Simulation summary

Formula & Symmetry & System & experiment & Functional & Remark & Formation energy [eV per atom] \\
\hline
tetragonal InLiO (indium lithium oxide) & P4/mmm & - & - & DFT-PBE & - & -1.11 \\
HfSnS$_4$ (hafnium tin sulfide) & - & two-dimensional structure & - & DFT-PBE & - & -0.93 \\
rhombohedral WMo$_3$O$_8$ (tungsten molybdenum oxide) & R$\bar{3}$ & - & - & LAK & doubtful: it includes the strain energy of another functional's geometry & -2.07 \\
tetragonal EuIn$_2$SiGe & I4mm & - & - & DFT-PBEsol & - & -0.22 \\
trigonal Mg$_5$HgS$_6$ (magnesium mercury sulfide) & P3m1 & - & - & DFT-PBEsol & - & -1.23 \\
rhombohedral Ni$_3$CoN (nickel cobalt nitride) & R3m & - & - & DFT (LDA) & doubtful: it includes the strain energy of another functional's geometry & 0.09 \\
Sc3YAl2N6 & Pmm2 & - & - & MACE-MPA-0 (machine-learned potential) & - & -1.53 \\
Mg3ZnO4 & P4/mmm & - & - & DFT-PBE & - & -2.37 \\
orthorhombic Cs$_4$Si$_3$Se$_3$ & Fmm2 & - & - & AM05 & doubtful: it includes the strain energy of another functional's geometry & -0.48 \\
monoclinic LuNbO$_4$ (lutetium niobate) & P2/c & - & - & AM05 & - & -3.26 \\
tetragonal HfCo$_4$P$_2$ (hafnium cobalt phosphide) & P4$_2$/mnm & - & - & DFT-PBE & - & -0.73 \\
monoclinic ZrSnTe$_4$ (zirconium tin telluride) & P2/m & - & - & PBE+D3(BJ) & - & -0.46 \\
orthorhombic Ti$_2$CO$_6$ & C222 & - & - & DFT-PBE & - & -2.34 \\
CoRu & Cmcm & - & - & optB88-vdW & doubtful: it includes the strain energy of another functional's geometry & 0.14 \\
monoclinic CoPt$_2$NiSi$_4$ (cobalt platinum nickel silicide) & Pm & - & - & DFT-r2SCAN & - & -0.60 \\
tetragonal NiCoPt$_6$ intermetallic & P4mm & - & - & SevenNet-l3i5 (machine-learned potential) & not the ground state & -0.07 \\
tetragonal AlSb (aluminum antimonide) & I$\bar{4}$m2 & - & AlSb (zincblende, F-43m): formation enthalpy = -50.4 kJ/mol (298.15 K) & PET-OMat-S (machine-learned potential) & - & 0.09 \\
tetragonal Cr$_3$Re intermetallic & P4/mmm & - & - & DFT-PBEsol & - & 0.04 \\
rhombohedral Hf$_3$Zr$_3$AlGe (hafnium zirconium aluminum germanide) & R$\bar{3}$ & - & - & LAK & doubtful: it includes the strain energy of another functional's geometry & -0.19 \\
orthorhombic MgSnP$_2$C$_2$ & Pmm2 & - & - & DFT (LDA) & doubtful: it relaxed to a cell whose proportions differ from the given one's by over 8% & 0.36 \\
NbMoSe2Te2 & Pm & - & - & PBE+D3(BJ) & - & -0.51 \\
tetragonal Mg$_3$S$_2$Se & I$\bar{4}$m2 & - & - & DFT-PBEsol & - & -1.35 \\
tetragonal Ba$_2$BiNbO$_6$ (barium bismuth niobium oxide) & P4/mmm & - & - & DFT-PBEsol & - & -2.41 \\
trigonal MnNiAs$_2$ (manganese nickel arsenide) & P$\bar{3}$m1 & - & - & MACE-MPA-0 (machine-learned potential) & not the ground state; doubtful: it relaxed to a cell whose proportions differ from the given one's by over 8% & -0.26 \\